With r²SCAN on HSE06 geometries, we obtain for interstitial Ni in 4H-SiC (space group P63mc) (4H polytype, charge +2, spin 1, about C3v symmetry) a sum of C atomic spin populations of 0.62 electrons, a sum of Ni atomic spin populations of 1.16 electrons and a sum of Si atomic spin populations of 0.22 electrons.